WSSe, sheet, two layers, turned 180°, S over W by PBE+D3(BJ) (remark: doubtful) => IP 4.31 eV
Hf2MoWN4 in P-6m2, 2 + 2 superlattice by PBE => density of electronic states g(E) within roughly 0.4 eV on either side of the Fermi level 0.447 states/eV per atom
Cd4TeSSe2 in P3m1, 1 + 1 superlattice by PET-OMat-S (machine-learned potential) => Voigt–Reuss–Hill shear modulus 15.11 GPa, Young's modulus (Voigt–Reuss–Hill average) 40.59 GPa, Γ-point frequency of the computational cell's topmost phonon branch 253.2 cm-1, Hill-averaged Poisson ratio 0.343, polycrystalline longitudinal elastic wave velocity v_l 3.480 km/s, transverse acoustic velocity v_T in polycrystalline form 1.700 km/s
magnesium cadmium chloride MgCdCl4 in C2/m by PBE+D3(BJ) => a-axis length 11.84 Å, unit cell dimension b 3.722 Å, unit-cell parameter c 6.497 Å, density 3.286 g/cm3, average nearest-neighbour interatomic distance 2.538 Å, conventional-cell β 100.6 degrees